DFT results

At the PET-OMat-S (machine-learned potential) level, tetragonal Pb5SSe4 (I4/m, #87) shows a volume of 29.4 A^3/atom.